Crystal & System & Method & Remark & Result \\
\hline
bare (100) face of TiN & reaction Ru(tmm)(CO)3 → Ru(tmm)(CO)2* + CO* (Ru(tmm)(CO)3 = tricarbonyl(trimethylenemethane)ruthenium) at a full inhibitor layer of butylsilane (bound by SiH3(nBu) → SiC4H11* + ½ H2; 5.6 per nm²), less one molecule per cell,, 1.78 nm² supercell & r2SCAN+rVV10 & an unconfirmed saddle & Bader partial charge on the reacting Ti atom in the transition-state structure 1.88 e; Bader partial charge on the reacting Ru atom in the transition-state structure 0.81 e; Bader partial charge on the reacting C atom in the transition-state structure 1.18 e \\
bare C54 TiSi$_2$(001) surface & reaction Ru(PhEt)(Et-chd) → C16H21Ru* + H* (by C-H scission, with further changes of bonds; Ru(PhEt)(Et-chd) = (1-ethyl-1,4-cyclohexadiene)(ethylbenzene)ruthenium), 1.57 nm² supercell & r2SCAN+rVV10 & crowded by its periodic images; other bonds change too; the slab has a lower form & Bader partial charge on the reacting Ti atom in the transition-state structure 1.38 e; Bader partial charge on the reacting C atom in the transition-state structure -0.20 e; Bader partial charge on the reacting H atom in the transition-state structure -0.34 e \\